## aluminium tantalate (No. 109), (110) surface plane, 6.9 Å thin film
HSE06@PBE results
electron affinity: 3.9 eV